DFT results

adsorbed oxygen on a single-layer Re skin on Tc(0001) by the mean of r²SCAN and BEEF-vdW => energy of adsorption of oxygen at 1/4 ML surface coverage -3.43 eV, differential Ead of O (θ from 1/4 to 1/2 ML) -3.36 eV, adsorption energy E_ads of the O added between 1/2 and 1 ML -2.89 eV, work function change at 1/4 ML 0.16 eV, surface-normal vibrational wavenumber of O at 1/4 ML 546 cm^-1, energy to exchange the top two layers with adsorbed oxygen -0.21 eV per atom
In for Si in plane 3 (site 2, with 4 Si as neighbours) at a contact of amorphous Ti0.33Si0.67 on Si, sample 3 by r²SCAN (VASP, relaxed) => segregation energy E_seg from the bulk -0.468 eV, electron Schottky barrier shift ΔφBn 0.167 eV, extra volume due to the impurity atom 2.27 Å³
O-to-O hopping of aluminum across Si⁴⁺ in glassy SiO2 (model A, around site 76, ∠SiOSi = 137° and 158°) by PET-MAD (a learned potential) => net energy change on hopping 0.707 eV, migration energy barrier 1.34 eV
C diffusion along Si⁴⁺–O–Si⁴⁺ in a-SiO2 (model C, site 22, ∠Si–O–Si = 131°) by PET-MAD (a learned potential) => E_form vs. the atom in crystalline Si 4.11 eV, migration energy barrier 0.365 eV
atomic oxygen on a V monolayer on Fe/V(110) at a strain of -4.8% by PET-MAD (a learned potential) => energy of adsorption of oxygen at 1/4 ML surface coverage -5.88 eV, differential Ead of O (θ from 1/4 to 1/2 ML) -5.21 eV, adsorption energy E_ads of the O added between 1/2 and 1 ML -4.20 eV, surface-normal vibrational wavenumber of O at 1/4 ML 568 cm^-1
O2 on the oxygen-precovered (0001) surface of osmium (1/2 monolayer, -3% strain) by PET-MAD (a learned potential) => activation energy for O2 dissociation 0.00 eV, dissociative adsorption energy of O2 -5.04 eV
Pd hopping along Si⁰-Si³⁺-S(for O) at a Si(111)/SiO2 interface, model A (entry 45: Si-Si 2.36 Å, Si-O-Si 141°) with charge -1 by PET-MAD (a learned potential) => net energy change on hopping -0.299 eV, migration energy barrier 0.0117 eV
Σ27(115) CSL boundary in iridium with interstice 1 occupied by P and interstice 3 by Si by PET-MAD (a learned potential) => GB segregation energy E_seg per defect -1.41 eV, γGB 0.307 J m⁻², grain boundary expansion 0.832 Å